Calculated properties

Compound	Symmetry	Case	Method	Remark	Result
diamond cubic silicon	Fd$\bar{3}$m	nearest-neighbor $\mathrm{C_{Si}}$–$\mathrm{In_{Si}}$ pair, charge 0, spin 1/2, about Cs symmetry, nucleus: Si with 4 Si at 2.34 to 2.36 Å, 3.77 Å from the atom with the most spin, mean of 2 alike	DD-PBE0 on HSE06 geometries	the cell is far too small for this state	net unpaired spin inside the atomic Voronoi polyhedron 0.013 electrons
beta-silicon nitride	P6$_{3}$/m	$\mathrm{Sc_{Si}}$, charge 0, spin 1/2, about Cs symmetry, nucleus: Si with 4 N at 1.71 to 1.74 Å, 1.74 Å from the atom with the most spin, the higher in isotropic coupling's size of 2 such	PBEsol on HSE06 geometries	-	net unpaired spin inside the atomic Voronoi polyhedron 0.001 electrons
monoclinic hafnium oxide	-	nearest-neighbor $\mathrm{W_{Hf}}$–$\mathrm{O_{i}}$ pair, charge +1, spin 1/2, about C1 symmetry, nucleus: Hf with 8 O at 2.02 to 2.48 Å, 2.17 Å from the atom with the most spin	HSE06 hybrid DFT	this charge is never the stable one	net unpaired spin inside the atomic Voronoi polyhedron -0.013 electrons; PAW-sphere s spin population of the atom -0.001 electrons; site-projected net spin of p character (PAW sphere) -0.001 electrons; integrated d spin density inside the atomic PAW sphere -0.013 electrons
zinc-blende GaP	F-43m	Pt on Ga's site, charge +1, spin 1, about Cs symmetry, nucleus: P with 1 Pt at 2.34 Å and 3 Ga at 2.38 to 2.39 Å, 2.34 Å from the atom with the most spin	HSE06 hybrid DFT	the ground state is unsure	net unpaired spin inside the atomic Voronoi polyhedron 0.280 electrons; PAW-sphere s spin population of the atom 0.013 electrons; site-projected net spin of p character (PAW sphere) 0.143 electrons; integrated d spin density inside the atomic PAW sphere 0.004 electrons
monoclinic gallium oxide	-	nearest-neighbor $\mathrm{Al_{Ga}}$–$\mathrm{Be_{Ga}}$ pair, charge +1, spin 1, on the Ga site with 4 O at a mean 1.84 Å and the Ga site with 6 O at a mean 2.00 Å, about C1 symmetry, nucleus: Ga with 4 O at 1.81 to 1.93 Å, 3.37 Å from the atom with the most spin	DD-PBE0 on HSE06 geometries	-	net unpaired spin inside the atomic Voronoi polyhedron -0.007 electrons
wurtzite aluminum nitride	-	nearest-neighbor $\mathrm{Si_{Al}}$–$\mathrm{Vac_{N}}$ pair, charge -3, spin 1/2, about Cs symmetry, nucleus: Si with 3 Al at 2.32 to 2.35 Å and 2 N at 2.65 to 2.66 Å, part of the defect and with the most spin	HSE06 hybrid DFT	-	net unpaired spin inside the atomic Voronoi polyhedron 0.399 electrons; PAW-sphere s spin population of the atom 0.100 electrons; site-projected net spin of p character (PAW sphere) 0.113 electrons; integrated d spin density inside the atomic PAW sphere 0.003 electrons
3C-SiC	F-43m	Al on Si's site next to B on C's site, 3C polytype, charge -1, spin 1/2, about C3v symmetry, nucleus: C with 4 Si at 1.88 to 1.89 Å, 6.31 Å from the atom with the most spin, mean of 3 alike	r²SCAN on HSE06 geometries	-	net unpaired spin inside the atomic Voronoi polyhedron 0.008 electrons
α-alumina	R$\bar{3}$c	nearest-neighbor $\mathrm{Si_{Al}}$–$\mathrm{Si_{Al}}$ pair, charge -1, spin 1/2, about C3 symmetry, nucleus: Si with 3 O at 1.63 Å and 1 Si at 2.15 Å, part of the defect, 2.15 Å from the atom with the most spin	PBEsol on HSE06 geometries	this charge is never the stable one	net unpaired spin inside the atomic Voronoi polyhedron 0.007 electrons